Calculated properties

At the PBEsol on r2SCAN geometries level, B on Ta's site in amorphous TaC (mean over sites) (remark: not checked against measurements; a learned potential made the glass; sites were chosen for an easy hop of the host's atom) shows a barrier to jump into a neighbouring Ta vacancy of 0.90 eV.